First-principles data

CoSi2 (cobalt disilicide) [#225], H bound to the Co vacancy, H in 2-fold Si coordination
functional: r2SCAN
ħω_min of the three H normal modes (frozen host): 56 meV
second-lowest of the three local vibrational mode energies of H (host atoms fixed): 117 meV
highest vibrational mode energy ħω of H (host atoms fixed): 147 meV